Crystal; Case; Theory; Remark; Result
bare C54-TiSi2(001); "HfCl4 adsorbed on a full inhibitor layer of trimethoxy(propyl)silane (bound by Si(nPr)(OMe)3 → SiC5H13O2* + CH3O*; 1.3 per nm²), less one molecule per cell,, 1.57 nm² cell"; r2SCAN+rVV10; the slab has a lower form; "minimum Cl(molecule)–Ti(surface) distance 2.45 Å; minimum Hf(molecule)–Si(surface) distance 2.60 Å; vertical distance of the precursor's Hf above the undisturbed layer's highest heavy atom -1.5 Å; net molecular charge in the adsorbed state (Bader partitioning) -0.95 e"
amorphous TiO2 surface with an OH density of 4.1 nm⁻²; "MoCl5 adsorbed on a full inhibitor layer of ethanol (bound by EtOH + OH* → C2H5O* + H2O; 4.1 per nm²), less one molecule per cell,, 1.46 nm² of surface per supercell"; r2SCAN+rVV10; one patch of a glass that a learned potential made; "minimum Cl(molecule)–Ti(surface) distance 2.58 Å; shortest Mo–O distance between the molecule and an inhibitor (Mo in the molecule, O in the inhibitor) 2.03 Å; vertical distance of the precursor's Mo above the undisturbed layer's highest heavy atom 0.5 Å; net molecular charge in the adsorbed state (Bader partitioning) -0.21 e"
clean (100) surface of TiN; "WCl5 adsorbed on a full inhibitor layer of acetylacetone (enol) (bound by Hacac → C5H7O2* + ½ H2; 3.4 per nm²), less one molecule per cell,, 1.78 nm² of surface per supercell"; r2SCAN+rVV10; -; "minimum Cl(molecule)–Ti(surface) distance 2.41 Å; vertical distance of the precursor's W above the undisturbed layer's highest heavy atom -1.9 Å; net molecular charge in the adsorbed state (Bader partitioning) -1.30 e"